Computed values

crystal  symmetry  case  method  remark  result  experimental value
Al4W  #8  In-on-W substitution (InW) (11-fold site), 1 in 9  OFR2  -  D(E) averaged from about 0.4 eV below to about 0.4 eV above EF 0.267 states/eV per atom  -
SnCuSb2(110)  #122  4.3 Å film  DFT (LDA)  -  work function φ 4.8 eV  -
plumbic oxide (PbO2)  #58  S-on-O substitution (SO), 1 in 16  hybrid DFT (HSE06)  -  calculated largest energy gap near the Fermi level 0.406 eV; calculated gap between the highest occupied and lowest unoccupied levels 0.406 eV  undoped PbO2 (β, P42/mnm): optical gap 1.7 eV
AlCu2Pt  #12  -  HSE03  -  D(E) averaged from about 0.4 eV below to about 0.4 eV above EF 0.247 states/eV per atom  -
La3Zn2Al  P4/mmm  (110) surface, 10.4 Å film  hybrid DFT (HSE06)  -  calculated energy gap 0.0 eV  -
NiCo2La6  #162  -  PET-OMat-S (machine-learned potential)  -  C44 4.69 GPa; isotropic Poisson ratio (VRH) 0.359; polycrystalline P-wave velocity 2.393 km/s; isotropic aggregate VS 1.121 km/s; Debye temperature from elastic wave velocities 119.1 K  -
TaCr2  Fd-3m  Nb substituting for Cr, 1 in 16  DFT (r2SCAN)  -  substitutional energy 0.5 eV  -
Cs2SiH6(110)  #225  5.9 Å film  N12  doubtful: it includes the strain energy of another functional's geometry  surface formation energy 0.1 J m-2  -